Calculated properties

Formula, Symmetry, System, Theory, net spin moment [μ_B/atom]
EuBi3, P4/mmm, at the lattice parameters of EuSn3, optB88-vdW+U, 0.00
spinel Co2SiO4, -, under 8 GPa, PBE, 0.86
Re2SeTe3, P3m1, -, rev-vdW-DF2, 0.12
Ni6GaAl, P4/mmm, under 3 GPa, WC, 0.16